DFT results

Compound & experimental value & Method & Remark & Result \\
\hline
ScNi2Ga on β-Ga2O3(100) & - & r2SCAN with HSE06 band edges & this method failed its lab check & electron barrier -0.01 eV; hole barrier 4.20 eV \\
GaN (000-1) with a PdZn overlayer & - & r2SCAN with HSE06 band edges & this method failed its lab check & electron barrier 1.81 eV; hole barrier 1.34 eV \\
N-terminated diamond (001) with a Nb3Ga overlayer & - & r2SCAN with HSE06 band edges & this method failed its lab check & electron barrier 3.02 eV; hole barrier 2.28 eV \\
CoSi (111) (P213) contact on LiRhO2 (0001) (R-3m) & - & r2SCAN+rVV10 with HSE06 band edges & this method failed a lab check: a barrier's change between two metals on one substrate & electron barrier 1.26 eV; hole barrier 2.13 eV \\
Au2Pb on 4H-SiC(0001) & - & r2SCAN with HSE06 band edges & this method failed its lab check & electron barrier 1.63 eV; hole barrier 1.51 eV \\
Ag3Sn (100) (Pmmn) contact on InP (110) (F-43m) & - & r2SCAN+rVV10 with HSE06 band edges & this method failed a lab check: a barrier's change between two metals on one substrate & electron barrier 0.43 eV; hole barrier 0.95 eV \\
ZrH2 (112) (I4/mmm) contact on BaMgF4 (010) (Cmc21) & - & r2SCAN+rVV10 with HSE06 band edges & this method failed a lab check: a barrier's change between two metals on one substrate & electron barrier 1.32 eV; hole barrier 8.15 eV \\
Ba (110) on top of BaSO4 (001) (baryte structure) & - & r2SCAN+rVV10 with HSE06 band edges & - & electron barrier 1.84 eV \\
TaNi2Ga on H-terminated diamond(111) & - & r2SCAN with HSE06 band edges & this method failed its lab check & electron barrier 4.79 eV; hole barrier 0.50 eV \\
Ni3Sn4 (100) (C2/m) contact on GeAsSe (001) (Pnna) & - & r2SCAN+rVV10 with HSE06 band edges & this method failed a lab check: a barrier's change between two metals on one substrate & electron barrier 0.90 eV; hole barrier 1.38 eV \\
AlAs (001) with an Yb overlayer & - & r2SCAN with HSE06 band edges & this method failed a lab check: a barrier's change between two contacts on one III–V crystal; this method failed a lab check: a barrier's change between two nitrides or other such compounds on Si or Ge & electron barrier 0.07 eV; hole barrier 1.93 eV \\
I4/mcm CuAl2(101) on Ia-3 La2O3(110) & - & r2SCAN+rVV10 with HSE06 band edges & this method failed a lab check: a barrier's change between two metals on one substrate & electron barrier 0.78 eV; hole barrier 4.13 eV \\
ZrNi3 (10-10) (P63/mmc) contact on BaZrO3 (100) (Pm-3m) & - & r2SCAN+rVV10 with HSE06 band edges & this method failed a lab check: a barrier's change between two metals on one substrate & electron barrier 1.04 eV; hole barrier 3.64 eV \\
VIr3 (110) (Pm-3m) contact on Ca3SiO (001) (Pnma) & - & r2SCAN+rVV10 with HSE06 band edges & this method failed a lab check: a barrier's change between two metals on one substrate & electron barrier 0.62 eV; hole barrier -0.06 eV \\
amorphous Si1O1.71N0.19 on GaAs & - & r2SCAN with hybrid band edges & a learned potential made the glass; this method failed its lab check & electron barrier 3.853 eV; hole barrier 3.462 eV \\
Im-3m Na(111) on P63/mmc MoSe2(0001) & - & r2SCAN+rVV10 with HSE06 band edges & this method failed a lab check: a barrier's change between two metals on one substrate & electron barrier 0.38 eV; hole barrier 1.02 eV \\
AlP (110) with a Bi overlayer & - & r2SCAN with HSE06 band edges & this method failed a lab check: a barrier's change between two contacts on one III–V crystal; this method failed a lab check: a barrier's change between two nitrides or other such compounds on Si or Ge & electron barrier 0.79 eV; hole barrier 1.47 eV \\
AlGaN2 (000-1) with a NbIr3 overlayer & - & r2SCAN with HSE06 band edges & this method failed its lab check & electron barrier 1.45 eV; hole barrier 2.73 eV \\
Rh (111) on top of La2O3 (0001) (A-type sesquioxide structure) & - & r2SCAN+rVV10 with HSE06 band edges & - & electron barrier 2.84 eV \\
PaAs (100) (Fm-3m) contact on LiAlSi (110) (F-43m) & - & r2SCAN+rVV10 with HSE06 band edges & this method failed a lab check: a barrier's change between two metals on one substrate & electron barrier 0.23 eV; hole barrier 0.23 eV \\
Ti2AlN (0001) (P63/mmc) contact on Ba4Ta2O9 (0001) (P63/m) & - & r2SCAN+rVV10 with HSE06 band edges & this method failed a lab check: a barrier's change between two metals on one substrate & electron barrier 4.76 eV; hole barrier 0.84 eV \\
Si (001) with a VSi2 overlayer & VSi2 on Si: Schottky barrier for electrons 0.63 eV ((100) face, n-type Si, polycrystalline silicide) & r2SCAN with HSE06 band edges & this method failed its lab check & electron barrier 0.65 eV; hole barrier 0.46 eV \\
NdCd (100) (Pm-3m) contact on GeS (001) (Pnma) & - & r2SCAN+rVV10 with HSE06 band edges & this method failed a lab check: a barrier's change between two metals on one substrate; 4f levels left out & electron barrier 0.64 eV; hole barrier 1.05 eV \\
Mg0.7Ta0.3O1.45 on a 1L MoS2 substrate & - & r2SCAN with hybrid band edges & a learned potential made the glass; this method failed its lab check & electron barrier 2.733 eV; hole barrier 1.422 eV \\
TaS2 (0001) (P63/mmc) contact on Ba2TiSi2O8 (100) (P4bm) & - & r2SCAN+rVV10 with HSE06 band edges & this method failed a lab check: a barrier's change between two metals on one substrate & electron barrier 2.18 eV; hole barrier 3.68 eV \\
Ta0.9Pr0.1O2.4 on a Si substrate & - & r2SCAN with hybrid band edges & a learned potential made the glass; this method failed its lab check; 4f levels left out & electron barrier 0.702 eV; hole barrier 3.762 eV \\
TiSe2 (0001) (P-3m1) contact on ZnSiO3 (010) (C2/c) & - & r2SCAN+rVV10 with HSE06 band edges & this method failed a lab check: a barrier's change between two metals on one substrate & electron barrier 2.89 eV; hole barrier 2.66 eV \\
P-6m2 MoP(10-11) on F-43m BN(110) & - & r2SCAN+rVV10 with HSE06 band edges & this method failed a lab check: a barrier's change between two metals on one substrate & electron barrier 3.31 eV; hole barrier 2.48 eV \\
YAg on Si(111) & - & r2SCAN with HSE06 band edges & this method failed its lab check & electron barrier 0.30 eV; hole barrier 0.82 eV \\
β-Ga2O3 (001) with a ScAu overlayer & - & r2SCAN with HSE06 band edges & this method failed its lab check & electron barrier -0.04 eV; hole barrier 4.23 eV \\
Co(0001) on In2O3(11−20) (corundum structure) & - & r2SCAN+rVV10 with HSE06 band edges & - & electron barrier -0.54 eV \\
BP (001) with a SrGe overlayer & - & r2SCAN with HSE06 band edges & this method failed its lab check & electron barrier 1.20 eV; hole barrier 0.75 eV \\